Simulation summary

* non-crystalline InGaZnO4, O atom (neighbours Ga at 1.90 Å (which has 4 O), Zn at 1.92 Å (4 O), Zn at 1.96 Å (4 O), In at 2.62 Å (5 O); 2.5 Å from the defect) at interstitial H (charge -1; as H on metal; nearest metals Zn at 1.7 Å, Ga at 1.7 Å, Zn at 2.7 Å, Ga at 3.2 Å and Ga at 3.2 Å): LAK ΔSCF on r²SCAN geometries (remark: not checked against measurements; a learned potential made the glass; usually not the lowest form at this charge; without the cell's charged background, about 0.2 eV higher per unit of positive charge) O 1s core-level binding energy shift relative to the O average in the defect-free film -0.29 eV